Calculations on a-(SiO2)0.802(P2O5)0.156(La2O3)0.042 with r2SCAN+rVV10 (remark: a learned potential made the glass) yield a density of 2.610 g/cm³, a Young's modulus of 61.0 GPa, a mean coordination of the cations of 4.24, a mean bond length of 1.700 Å and a formation energy of -2.83 eV/atom. With r2SCAN with HSE06's shift, we obtain for a-(SiO2)0.622(GeO2)0.267(Al2O3)0.111 (remark: a learned potential made the glass) a computed Tauc gap of 5.51 eV and a refractive index at 633 nm of 1.532. With r2SCAN+rVV10, we obtain for a-(ZnO)0.773(In2O3)0.136(GeO2)0.091 (remark: a learned potential made the glass) a density of 5.838 g/cm³, a Young's modulus of 93.2 GPa, a mean coordination of the cations of 4.55, a mean bond length of 2.020 Å and a formation energy of -1.62 eV/atom. Calculations on amorphous Zn62In27Sn11 oxide with DFT (r2SCAN) (remark: a learned potential made the glass) yield a static dielectric constant of 14.7. Calculations on a-(Al2O3)0.528(MgO)0.4(P2O5)0.072 with r2SCAN with HSE06's shift (remark: a learned potential made the glass) yield a computed Tauc gap of 5.44 eV and a refractive index at 633 nm of 1.628. With DFT (r2SCAN), we obtain for a-(SiO2)0.788(La2O3)0.127(B2O3)0.085 (remark: a learned potential made the glass) a static dielectric constant of 7.88. With r2SCAN+rVV10, we obtain for a-Si0.86B0.14O1.219N0.474 (remark: a learned potential made the glass) a density of 2.397 g/cm³, a Young's modulus of 93.7 GPa, a mean coordination of the cations of 3.86, a mean bond length of 1.635 Å and a formation energy of -2.28 eV/atom. Calculations on a-Si0.39Sr0.39Mg0.22O0.96N0.287 with a learned potential yield a density of 3.598 g/cm³, a number density of 69.69 atoms/nm³ and a mean coordination of the cations of 5.245. Calculations on a-Si0.69Ta0.31O1.732N0.282 with hybrid DFT (HSE06) (remark: a learned potential made the glass) yield a computed gap with tail states of 3.84 eV. Calculations on a-(ZrO2)0.66(TiO2)0.19(HfO2)0.15 with r2SCAN with HSE06's shift (remark: a learned potential made the glass) yield a computed Tauc gap of 4.40 eV and a refractive index at 633 nm of 2.229. Calculations on amorphous Ba30Al28Hf23Sc19 oxide with DFT (r2SCAN) (remark: a learned potential made the glass) yield a static dielectric constant of 14.0. With DFT (r2SCAN), we obtain for amorphous Fe76Si12P12 alloy (remark: a learned potential made the glass) a density of 6.954 g/cm³, a mean coordination of 12.3, a mean bond length of 2.561 Å and a formation energy of -0.121 eV/atom. Calculations on a-Si0.77B0.23O0.665N0.813 with DFT (r2SCAN) (remark: a learned potential made the glass) yield a static dielectric constant of 6.01. Calculations on a-(SiO2)0.75(Na2O)0.206(B2O3)0.044 with r2SCAN+rVV10 (remark: a learned potential made the glass) yield a density of 2.359 g/cm³, a Young's modulus of 49.9 GPa, a mean coordination of the cations of 4.24, a mean bond length of 1.907 Å and a formation energy of -2.77 eV/atom. Calculations on a-Ge31Te55.2Se13.8 with hybrid DFT (HSE06) (remark: a learned potential made the glass) yield a computed gap without tail states of 1.42 eV. Calculations on amorphous As27S31Se28Te14 with r2SCAN+rVV10 (remark: a learned potential made the glass) yield a density of 4.007 g/cm³, a Young's modulus of 15.5 GPa, a mean coordination of 2.28, a mean bond length of 2.386 Å and a formation energy of 0.00130 eV/atom. Calculations on a-(HfO2)0.765(Sc2O3)0.235 with r2SCAN with HSE06's shift (remark: a learned potential made the glass) yield a computed Tauc gap of 5.41 eV and a refractive index at 633 nm of 2.108. Calculations on a-(ZnO)0.822(Ga2O3)0.111(WO3)0.067 with DFT (r2SCAN) (remark: a learned potential made the glass) yield a static dielectric constant of 12.7. With DFT (r2SCAN), we obtain for a-(In2O3)0.64(Ga2O3)0.36 (remark: a learned potential made the glass) a static dielectric constant of 14.8. Calculations on amorphous Ge30As11Si10Te49 with a learned potential yield a density of 4.999 g/cm³, a number density of 31.57 atoms/nm³ and a mean coordination of 2.97. Calculations on a-Co58Si18B24 with DFT (r2SCAN) (remark: a learned potential made the glass) yield a density of 7.276 g/cm³, a mean coordination of 11.5, a mean bond length of 2.366 Å and a formation energy of -0.123 eV/atom. With r2SCAN with HSE06's shift, we obtain for a-(SiO2)0.765(La2O3)0.235 (remark: a learned potential made the glass) a refractive index at 633 nm of 1.737. With r2SCAN+rVV10, we obtain for amorphous Si70Al23Y7 oxynitride with 65% N (remark: a learned potential made the glass) a density of 3.153 g/cm³, a Young's modulus of 189 GPa, a mean coordination of the cations of 4.22, a mean bond length of 1.819 Å and a formation energy of -1.81 eV/atom. Calculations on a-(Al2O3)0.66(La2O3)0.34 with r2SCAN+rVV10 (remark: a learned potential made the glass) yield a density of 4.562 g/cm³, a Young's modulus of 112 GPa, a mean coordination of the cations of 5.38, a mean bond length of 2.133 Å and a formation energy of -3.43 eV/atom.